* LaPd9In2 [No. 123]: r2SCAN near-Fermi-level density of states (DOS, window half-width ≈ 0.4 eV) 0.601 states/eV per atom
* Ag2HgSnTe4 [I-42m], Li substituting for Hg, 1 in 4: LDA calculated electronic gap between occupied and empty levels 0.000 eV
* Hf4GeC2S [P-6m2], neutral Hf vacancy (site 2 of 2), 32-atom cell: r2SCAN mean outward NN displacement Δr around the defect 0.114 Å, largest displacement of a host atom 0.142 Å
* YSc3Al2N6 [No. 8]: HSE06 θ_D from elastic constants 812.5 K